First-principles data

Within PBEsol, scheelite-type lutetium orthovanadate(001) surface (11.0 Å thick film) is found to have a mean distance to the nearest neighbour of 1.806 Å, a distance between the film's outermost nuclei of 10.00 Å and a shortest distance between two atoms of 1.695 Å.